## zinc-blende Si0.5Ge0.5, complex formed by an antimony atom occupying a silicon lattice site and a boron atom occupying a germanium lattice site, an ordered alloy, charge 0, atom: Sb with 1 B at 2.33 Å and 3 Ge at 2.64 Å, part of the defect
r2SCAN ΔSCF results
remark: such values missed their lab check, which had only other elements; one k-point can split like atoms by about 0.3 eV
Sb 3d core-level shift with respect to Sb_Si in the +1 charge state: -0.29 eV
initial-state term of ΔE_B(Sb 3d) (reference: Sb on the Si site, defect charge +1): -0.30 eV
final-state contribution to the Sb 3d core-level shift relative to Sb on the Si site in charge state +1: 0.01 eV